Calculated properties

hybrid DFT (HSE06) run on BaIrPtS5O (space group P1) finished: net magnetic moment = 0.11 μB/atom
HSE12s run on Y2Ni4Ge3Si (space group P-4m2), neutral Ni vacancy (site 1 of 3), 30-atom cell finished: density of states within about 0.4 eV of the Fermi level = 0.386 states/eV per atom
DFT (PBEsol) run on (001) V2Ru surface (space group Cmcm), 4.2 Å film finished: computed band gap = 0.00 eV
SevenNet-0 (machine-learned potential) run on Cu4In (space group C2/c), Sn substituting for In, 1 in 6 finished: substitution energy = -0.04 eV
DFT (r2SCAN) run on (001) RuAl2 surface (space group I4/mmm), 4.2 Å film finished: mean distance to the nearest neighbour = 2.578 Å, distance between the film's outermost nuclei = 2.662 Å, shortest distance between two atoms = 2.578 Å
r²SCAN+rVV10 run on (11-20) Ca3N2 surface (space group P-3m1), 7.7 Å film finished: electron affinity = 2.03 eV
GAM run on (110) CoPt2 surface (space group I4/mmm), 3.8 Å film finished: density of states within about 0.2 eV of the Fermi level = 1.395 states/eV per atom, spin polarisation near the Fermi level = -72.20 %, largest spin moment on one atom = 2.228 μB
r²SCAN+SOC run on TaNbSn (space group I4mm), point defect V_Nb^{0}, 27-atom cell finished: density of states within about 0.4 eV of the Fermi level = 0.508 states/eV per atom
DFT (r2SCAN) run on (100) AgSn4Se5 surface (space group I4/m), 9.2 Å film finished: mean distance to the nearest neighbour = 2.774 Å, distance between the film's outermost nuclei = 8.274 Å, shortest distance between two atoms = 2.727 Å
DFT (PBEsol) run on YFe4Ge2, (100)-oriented film, about 7 Å thick finished: work function = 4.63 eV
DFT (r2SCAN) run on Ga3AlN4 (space group R3m), neutral Al-on-Ga antisite (site 2 of 3), 32-atom cell, from the pure elements finished: formation energy = -1.93 eV
DFT (PBEsol) run on CaInAlS4 (space group Cmcm) finished: computed widest gap near the Fermi level = 1.386 eV, computed gap between filled and empty levels = 1.386 eV
DD-RSH-CAM run on MgCdZnSe3 (space group P63mc), neutral Zn-on-Cd antisite, 36-atom cell finished: computed widest gap near the Fermi level = 2.694 eV, computed gap between filled and empty levels = 2.694 eV
HISS run on Mg2STe (space group I-42d), (110) surface, 8.6 Å film finished: computed band gap = 3.82 eV
optB88-vdW run on TiPd2Au4 (space group C2/m), point defect Mo_Ti, 1 in 4 (remark: doubtful: it includes the strain energy of another functional's geometry) finished: substitution energy = 2.39 eV
N12-SX run on (010) ordered Cd0.4Zn0.6Se0.4Te0.6 surface (space group Cm), 6.4 Å film finished: electron affinity = 3.22 eV
DFT (PBEsol) run on (100) LaFeSi3 surface (space group I4mm), 8.3 Å film finished: surface energy = 1.53 J/m2
DFT (r2SCAN) run on Zr2Ti3Si4 (space group P21/c) finished: density of states within about 0.4 eV of the Fermi level = 0.588 states/eV per atom
hybrid DFT (HSE06) run on ZrAgZn2 (space group P4/mmm), point defect Cu_Zn, 1 in 16 finished: density of states within about 0.4 eV of the Fermi level = 0.455 states/eV per atom
WC run on RbNaCuP (space group P21/m) (remark: doubtful: it includes the strain energy of another functional's geometry) finished: formation energy = -0.31 eV/atom
DFT (r2SCAN) run on (11-20) CuGePSe surface (space group R3m), 17.3 Å film finished: mean distance to the nearest neighbour = 2.287 Å, distance between the film's outermost nuclei = 16.28 Å, shortest distance between two atoms = 2.202 Å
DFT (r2SCAN) run on CrSnS2 (space group P-1) finished: density of states within about 0.4 eV of the Fermi level = 0.355 states/eV per atom, largest spin moment on one atom = 2.786 μB
hybrid DFT (HSE06) run on BeP2 (space group C2/c), point defect Cl_Be (site 2 of 2), 1 in 8 finished: computed widest gap near the Fermi level = 1.427 eV, computed gap between filled and empty levels = 0.000 eV
DFT (r2SCAN) run on (11-20) SrPtAs surface (space group P-6m2), 10.6 Å film finished: mean distance to the nearest neighbour = 2.672 Å, distance between the film's outermost nuclei = 8.995 Å, shortest distance between two atoms = 2.398 Å
r²SCAN-L run on (11-20) Na2ThP2 surface (space group P-3m1), 10.9 Å film finished: computed smallest direct gap = 1.336 eV
hybrid DFT (HSE06) run on (010) La6PtSe5 surface (space group C2/m), 6.4 Å film (remark: doubtful: this k-mesh is coarse for a metal) finished: ionization energy = 2.82 eV
r²SCAN+rVV10 run on Lu6PS4 (space group Cmcm) finished: formation energy = -1.90 eV/atom
DFT (PBEsol) run on (001) TaV2Si6 surface (space group C222), 12.8 Å film finished: density of states within about 0.2 eV of the Fermi level = 0.609 states/eV per atom
HISS run on (11-20) SrLaZn2Si2 surface (space group P-3m1), 4.2 Å film (remark: doubtful: it includes the strain energy of another functional's geometry) finished: surface energy = 1.14 J/m2
r²SCAN+rVV10+SOC run on AuSbTe (space group C2/c) finished: computed band gap = 0.52 eV
DFT (r2SCAN) run on Fr2RbGaF6 (space group Fm-3m), point defect Ge_Ga, 1 in 4 finished: net spin moment of the cell = 1 μB, largest spin moment on one atom = 0.307 μB
DFT (PBEsol) run on Ba3NiO4 (space group R-3c) finished: largest spin moment on one atom = 1.231 μB